Calculated properties

## B2 P1 V5 (I4/mcm, no. 140), neutral H in an interstitial position, supercell size: 32 atoms
MGGAC results
DOS near EF (about ±0.4 eV): 0.351 states/eV per atom

## Ga1 Ir2 Mn3 Pt10 (P4mm, no. 99), dopant pair: middle
mTASK results
DOS near EF (about ±0.4 eV): 0.650 states/eV per atom
spin polarization ratio near the Fermi energy: 13.34 %
total magnetic moment per cell: 13.31 μ_B
highest spin magnetic moment among all atomic sites: 4.359 μ_B

## O6 Sc1 Ti2 V1 (R3, no. 146), neutral Ti vacancy defect (site 1 of 2), supercell size: 40 atoms
PBEsol results
DOS near EF (about ±0.4 eV): 0.403 states/eV per atom
spin polarization ratio near the Fermi energy: 32.32 %
total magnetic moment per cell: 11.59 μ_B
highest spin magnetic moment among all atomic sites: 1.817 μ_B

## N3 Nb2 Ti1 (P-6m2, no. 187)
LAK results
DOS near EF (about ±0.4 eV): 0.349 states/eV per atom